DFT results

DFT-LDA run on hexagonal magnesium diboride, Co_Mg center, 1/8 substitution (remark: doubtful: it includes the strain energy of another functional's geometry) finished: substitutional energy = 0.35 eV
DFT (PBEsol) run on monoclinic CdC4N2H4Cl2 (No. 12), Te_Cl center, 1/4 substitution finished: substitutional energy = 3.07 eV
DFT-LDA run on Al3B3P4As2 (Cm), Ni substituting for Al (site 1 of 3), 1 in 6 (remark: doubtful: it includes the strain energy of another functional's geometry) finished: substitutional energy = 0.49 eV
MS0 run on monoclinic MgZnSSe (No. 8), Li_Zn center (site 1 of 3), 1/9 substitution (remark: doubtful: it includes the strain energy of another functional's geometry) finished: substitutional energy = 0.34 eV
DFT (PBEsol) run on hexagonal Ti4GaC2S (No. 187), Ge_Ga center, 1/4 substitution finished: substitutional energy = -0.47 eV
DFT (PBEsol) run on trigonal Zr5Si3 (No. 162), Ge_Si center, 1/18 substitution finished: substitutional energy = 0.02 eV
DFT (PBEsol) run on monoclinic TaZn2Al5 (No. 12), vanadium-for-Ta substitution, 1/4 substitution finished: substitutional energy = 0.19 eV
DFT (r2SCAN) run on Ni2Ge (P63/mmc), As substituting for Ni (11-fold site), 1 in 24 (remark: doubtful: it includes the strain energy of another functional's geometry) finished: substitutional energy = 2.73 eV
DFT (r2SCAN) run on TlGaF6 (R-3), Hg substituting for Tl, 1 in 4 finished: substitutional energy = 3.57 eV
DFT (PBEsol) run on orthorhombic Sr2PtZn7 (No. 21), Ni_Zn center (site 4 of 5), 1/21 substitution (remark: doubtful) finished: substitutional energy = 0.27 eV
DFT (PBEsol) run on rhombohedral Ba3SrAs (No. 166), Rb_Ba center, 1/21 substitution finished: substitutional energy = 0.75 eV
hybrid DFT (HSE06) run on orthorhombic CuGe3As4 (No. 31), Ga_As center (site 1 of 3), 1/16 substitution finished: substitutional energy = -0.24 eV